formula	case	method	HOMO eigenvalue [eV]	orbital energy of the possibly diffuse LUMO [eV]	Gibbs energy of solvation in a continuum solvent [kJ/mol]	dipole moment about the center of mass [D]
[VOF(OH)(H2O)3]+ in aqueous media	S = 0 state in a distorted octahedral environment	ωB97M-V/SMD//B3LYP-D4 with no outer waters	-12.195	-1.416	-392.2	14.07